ordered Hf0.25Zr0.75CoNiIn [P-43m] was studied in r2SCAN+rVV10, where its net magnetic moment μ equals 0.5 Bohr magnetons per atom.
Sr2CaRuO6 [Fm-3m] was studied in r2SCAN+D3(BJ) (remark: not the ground state), where its net magnetic moment μ equals 0.2 Bohr magnetons per atom.
The (001) surface of CaMn4Ge6 [I-42m] (4.4 Å film) was studied in DFT (PBEsol), where its net magnetic moment μ equals 0.9 Bohr magnetons per atom.
A (110) film of MnNi3Ga (about 8 Å thick (on the ordered crystal's own axes)) was studied in HISS, where its net magnetic moment μ equals 1.2 Bohr magnetons per atom.
The (010) face of Co4Ni [Immm] (film thickness 3.5 Å) was studied in HSE06 hybrid DFT (remark: doubtful: the cells may be in different spin or electronic states, so their differences needn't come from the stated change), where its net magnetic moment μ equals 1.8 Bohr magnetons per atom.
Within MS-PBEl, the (100) surface of RuCo2Ni3Al6 [P2/m] (18.1 Å film) is found to have a net magnetic moment μ of 0.1 Bohr magnetons per atom.
Within HSE12s, CoAg2Cu3 [P-3m1] (remark: doubtful: the cells may be in different spin or electronic states, so their differences needn't come from the stated change) is found to have a net magnetic moment μ of 0.3 Bohr magnetons per atom.
Within HISS, the (001) face of Mn6Co5Pt [Immm] (film thickness 6.1 Å) is found to have a net magnetic moment μ of 2.8 Bohr magnetons per atom.
The (10-10) face of FeB4 [P63/mmc] (film thickness 7.4 Å) was studied in r2SCAN meta-GGA, where its net magnetic moment μ equals 0.2 Bohr magnetons per atom.
Within N12, the (110) surface of CoV [Pm-3m] (10.1 Å film) is found to have a net magnetic moment μ of 0.6 Bohr magnetons per atom.
LaCoAs2 [P4/nmm] was studied in HSEsol, where its net magnetic moment μ equals 0.2 Bohr magnetons per atom.
Within PBEsol+SOC, Hf3Zr2MnGaSb2 [Amm2] is found to have a net magnetic moment μ of 0.4 Bohr magnetons per atom.
Within DFT (PBEsol), a (110) thin film of Fe5O8 (thickness ≈ 10 Å, S substituted for the outermost O) is found to have a net magnetic moment μ of 1.1 Bohr magnetons per atom.
The (101) surface of TaCo8 [I4/mmm] (9.6 Å film) was studied in r2SCAN meta-GGA, where its net magnetic moment μ equals 1.4 Bohr magnetons per atom.
Within rVV10, a freestanding sheet of Mg2MnCl6 [C2/m] (layer count 1) is found to have a net magnetic moment μ of 0.6 Bohr magnetons per atom.
Within DFT (PBEsol), the (10-11) face of TiCo6Si6 [P6/mmm] (film thickness 7.3 Å) is found to have a net magnetic moment μ of 0.0 Bohr magnetons per atom.
Within mBEEF, the (100) face of MoIr2Co [I4/mmm] (film thickness 7.6 Å) is found to have a net magnetic moment μ of 0.5 Bohr magnetons per atom.
The (110) face of Fe3CoNi [P4mm] (film thickness 5.2 Å) was studied in HISS, where its net magnetic moment μ equals 2.4 Bohr magnetons per atom.
The (001) surface of SrAgCrTe3 [P21/m] (9.4 Å film) was studied in optB88-vdW, where its net magnetic moment μ equals 0.5 Bohr magnetons per atom.
Within r2SCAN+D3(BJ), Li2IrCl6 [R-3] is found to have a net magnetic moment μ of 0.1 Bohr magnetons per atom.
Within HSE06 hybrid DFT, the (001) face of InNiO3 [Pnma] (film thickness 7.6 Å) is found to have a net magnetic moment μ of 0.2 Bohr magnetons per atom.
The (110) face of Mg2Sc3Ni2 [Cmmm] (film thickness 3.6 Å) was studied in r2SCAN meta-GGA, where its net magnetic moment μ equals 0.3 Bohr magnetons per atom.
BaMnP [P4/nmm] was studied in DFT (PBEsol), where its net magnetic moment μ equals 0.5 Bohr magnetons per atom.
A (010) thin film of PtNi2 (thickness ≈ 11 Å, Pd substituted for the outermost Ni) was studied in r2SCAN meta-GGA, where its net magnetic moment μ equals 0.6 Bohr magnetons per atom.
The (110) surface of bcc Fe [Im-3m] (7.9 Å film) was studied in DFT-LDA, where its net magnetic moment μ equals 2.1 Bohr magnetons per atom.
RuCo2NiAl4 [P4/mmm] was studied in MVS, where its net magnetic moment μ equals 0.1 Bohr magnetons per atom.
A freestanding sheet of MnS5F [P1] (layer count 1) was studied in HSE06 hybrid DFT, where its net magnetic moment μ equals 0.5 Bohr magnetons per atom.
A (010) film of WIrCo2 (about 9 Å thick ({10-10} on the underlying hexagonal axes), with Ni for the outermost Ir) was studied in DFT (PBEsol), where its net magnetic moment μ equals 0.2 Bohr magnetons per atom.
Within r2SCAN meta-GGA, the (110) face of Sr2Ru3O8 [C2/m] (film thickness 5.4 Å) is found to have a net magnetic moment μ of 0.2 Bohr magnetons per atom.
Within HLE17, SrRuFeO6 [P312] (remark: doubtful) is found to have a net magnetic moment μ of 0.0 Bohr magnetons per atom.
The (001) face of La3FeC3 [Cmcm] (film thickness 10.9 Å) was studied in DFT (PBEsol), where its net magnetic moment μ equals 0.1 Bohr magnetons per atom.
Within DFT (PBEsol), MnRuBi2P2 [Pm] (remark: doubtful: it relaxed to a cell whose proportions differ from the given one's by over 8%) is found to have a net magnetic moment μ of 0.1 Bohr magnetons per atom.